HISS gives defect pyrochlore lead metastannate a near-Fermi-level density of states (DOS, window half-width ≈ 0.4 eV) of 0.314 states/eV per atom.